Computed values

a-InGaZnO$_{4}$ (cooling rate 270 K/ps), In atom (bonded to 5 O; to 6 O without the defect; 3.82 Å from the defect) at interstitial H (charge -1; as a hydroxyl; nearest metals Ga at 2.5 Å, In at 2.7 Å, Zn at 3.0 Å, In at 3.4 Å and In at 3.5 Å) | r2SCAN (remark: not checked against measurements; a learned potential made the glass; it may ionize in a larger cell; metals trap two of the electrons, and in HSE06 such forms are almost never as stable as charge +1; without the cell's charged background, about 0.2 eV higher per unit of positive charge; with the core hole its sign may differ) | initial-state contribution to the In 1s binding energy shift from the average over In atoms in the defect-free film: 0.10 eV | initial-state chemical shift of the In 1s XPS binding energy from the same atom's defect-free value: 0.14 eV
B2 MgAg (Pm-3m) | r2SCAN (remark: not checked against measurements) | open-sheet share of the Fermi surface area: 89 % | contribution of closed hole sheets to the total Fermi surface area: 11 %
gaseous AuMe(N2), name: (dinitrogen)(methyl)gold | ωB97M-V without VV10//ωB97X-D3(BJ) | molecular dipole moment: 2.50 D
H-adatom-decorated Ta_Mo in isolated 1L 2H-MoS$_{2}$ | HSE06 (remark: the same atoms are lower as another defect; not checked against measurements) | binding energy of the complex (isolated defects minus complex) for neutral pair from neutral constituents: 1.60 eV
Ru(0001) bearing 1.0 terrace Cl per nm², etch step *RuOCl + *Cl → RuOCl2(g) (the Ru is an adatom, and takes Cl from the terrace), 1.01 nm² cell | transition-state theory on RPBE//r2SCAN+rVV10 (remark: not checked against measurements; a higher saddle may lie on the way; its electronic state is in doubt; the products lie above the transition state) | log10 of the first-order rate constant k (s⁻¹) for crossing the barrier at 25 °C: -7.2 | log10 of the first-order rate constant k (s⁻¹) for crossing the barrier at 250 °C: 1.7 | log10 of the first-order rate constant k (s⁻¹) for crossing the barrier at 600 °C: 6.3
gaseous W(NtBu)2(NMe2)2, name: bis(tert-butylimido)bis(dimethylamido)tungsten (BTBMW) | binary-encounter-Bethe (BEB) theory on Hartree-Fock orbitals with an ωB97M-V threshold (remark: not checked against measurements; Hartree-Fock's electronic state may differ from DFT's) | Maxwellian electron-impact ionization rate coefficient at T$_{e}$ = 2 eV: 1.3e-15 m³/s | Maxwellian electron-impact ionization rate coefficient at T$_{e}$ = 3 eV: 8.9e-15 m³/s | Maxwellian electron-impact ionization rate coefficient at T$_{e}$ = 5 eV: 5.6e-14 m³/s | Maxwellian electron-impact ionization rate coefficient at T$_{e}$ = 10 eV: 3e-13 m³/s
hydrogen atom adsorbed on the Si termination of NiSi$_{2}$(111), 2.0 H atoms/nm², most stable site | BEEF-vdW on rescaled rev-vdW-DF2 geometries (remark: the same calculation in rev-vdW-DF2 missed its lab check on pure metals) | hydrogen adsorption energy E$_{ads}$ referenced to gas-phase 1/2 H$_{2}$ (negative values are exothermic): -0.26 eV
pristine W(110), reaction Hf(MeCp)2Me(OMe) → Hf(MeCp)2(OMe)* + Me* (Hf(MeCp)2Me(OMe) = methoxo(methyl)bis(methylcyclopentadienyl)hafnium) at a full inhibitor layer of bis(dimethylamino)dimethylsilane (bound by SiMe2(NMe2)2 → SiC4H12N* + C2H6N*; 1.3 per nm²), 1.48 nm² cell | r2SCAN+rVV10 (remark: an unconfirmed saddle; the inhibitors move aside, over an unknown barrier) | transition-state Bader charge of the reacting W atom: 0.13 e | transition-state Bader charge of the reacting Hf atom: 2.22 e | transition-state Bader charge of the reacting C atom: -0.53 e